Simulation summary

Formula; Space group; System; Functional; Remark; Electron band mass [mₑ]
GaAlO3; R3m; -0.8% biaxial strain in the (11-20) plane; PBEsol; -; 0.29
SnSiO4; P2; on the lattice of TiSiO4; PBE; -; 0.50
tetragonal ordered PbZr0.5Ti0.5O3; P4mm; (001)-plane biaxial strain: -1%; AM05; doubtful; 0.83
rhombohedral lead zirconium oxide (Pb2Zr7O16); R-3; -; PBEsol; doubtful; 0.84
Zn2GeP2Br2; C2; -; PBE; -; 0.40
Zn2STe; R3m; -; RPBE; -; 0.11
tetragonal PbTiO3; P4mm; +1.5% biaxial strain in the (001) plane; revTPSS; doubtful: the result may have an error that comes from the set-up or the analysis; 0.78
orthorhombic ordered W0.25Mo0.75Te2; Imm2; under 3 GPa pressure; optB88-vdW; doubtful; 0.51